First-principles data

According to rev-vdW-DF2, scission of surface-bound Ir(CO)2 into surface-bound Ir(CO) and CO on Ir(100) (remark: DFT didn't follow the whole path) has a d_TS(Ir-C), breaking bond of 2.16 Å, an absolute value of the transition-state imaginary frequency, frozen slab of 69 cm^-1, a net Bader charge of the adsorbate at the transition state of -0.17 e and a zero-point energy contribution to the forward activation barrier of -0.03 eV.